DFT results

At the DFT-PBEsol level, the (010) surface plane of ordered Sn0.5Si0.5O2 in Cmmm, no. 65 (9.7 Å thin film) shows an ionization energy of 7.02 eV. According to r²SCAN+D4, a 2D form of InSe in R3m, no. 160 (2-layer-thick film) has an ionization energy of 5.91 eV. According to DFT-PBEsol, the (0001) surface plane of alpha-quartz O2Si in P3121, no. 152 (7.4 Å thin film) has an ionization energy of 8.45 eV. Measurements on O2Si (amorphous) find an ionisation energy of 9.4 eV. According to DFT (r2SCAN), a sheet of SnBiSbTe4 in R3m (2 layers) (remark: doubtful) has an ionization energy of 4.80 eV. At the BLYP+D3(BJ) level, the (11-20) surface plane of As2BeSn in R3m, no. 160 (4.0 Å thin film) shows an ionization energy of 4.78 eV. According to HSE06@PBE, the (11-20) surface of wurtzite GaP in P63mc (7.7 Å film) has an ionization energy of 5.97 eV. In experiments on GaP (F-43m), the ionisation energy is 6 eV (approximate). According to DFT (LDA), the (100) surface plane of ordered Mg0.6Zn0.4O in C2/m, no. 12 (17.3 Å thin film) has an ionization energy of 4.25 eV. According to DFT-PBEsol, the (11-20) surface plane of Ga2NP in P3m1, no. 156 (3.6 Å thin film) has an ionization energy of 5.42 eV. At the DFT-PBEsol level, the (110) surface plane of ordered Sr0.5Ca0.5Te in P4/mmm, no. 123 (9.7 Å thin film) shows an ionization energy of 4.53 eV. At the DFT-PBE level, the (11-20) surface plane of LiS2Sc in P-6m2, no. 187 (4.3 Å thin film) shows an ionization energy of 5.54 eV. At the HSE06@PBE level, a 2D form of MoSeTe in P63mc, no. 186 (3-layer-thick film) (remark: doubtful: the step to a band edge, which was taken from another method's bands, may not hold here) shows an ionization energy of 5.63 eV. At the DFT-PBEsol level, a slab model of the (11-20) surface of ordered In0.5Ga0.5N (thickness ≈ 8 Å, indices referred to the ordered cell, Sb substituted for the outermost In) shows an ionization energy of 5.03 eV. According to DFT (LDA), a 2D form of CrGeTe3 has an ionization energy of 5.10 eV. At the PBE+D3(BJ) level, the (100) surface plane of AlIn2P3 in Imm2, no. 44 (8.1 Å thin film) shows an ionization energy of 5.26 eV. According to rSCAN, a slab model of the (010) surface of PbTe (ca. 8 Å thick, outermost tellurium exchanged for selenium) has an ionization energy of 5.10 eV. According to WC, the (110) surface plane of thortveitite (O7Sc2Si2) (5.1 Å thin film) has an ionization energy of 6.88 eV. At the r²SCAN+D3(BJ) level, a 2D form of OTl2 in R-3m, no. 166 (3-layer-thick film) shows an ionization energy of 4.92 eV. According to DFT-PBE, the (010) surface plane of Ge2SbScTe5 in Cm, no. 8 (5.9 Å thin film) has an ionization energy of 4.58 eV. At the PBE0@PBE level, a slab model of the (11-20) surface of GeTe (ca. 13 Å thick, outermost germanium exchanged for cadmium) shows an ionization energy of 5.30 eV. At the DFT-PBE level, the (11-20) surface of HgSiN2 in P3m1 (6.3 Å film) (remark: doubtful: the cells may differ in a second way, such as a distortion that only some of them made, so their differences needn't come from the stated change) shows an ionization energy of 5.50 eV. According to DFT (r2SCAN), the (11-20) surface plane of trigonal LiNbO3 (10.3 Å thin film) has an ionization energy of 7.31 eV. According to DFT-PBE, the (100) surface of CsRbGa2S4 in C2 (14.1 Å film) has an ionization energy of 5.01 eV. According to PBE+D3(BJ), a 2D form of BiSbTe3 in Cm, no. 8 (1L) has an ionization energy of 5.09 eV. At the DFT-PBE level, the (11-20) surface of CdHgS2 in R3m (6.2 Å film) shows an ionization energy of 5.69 eV.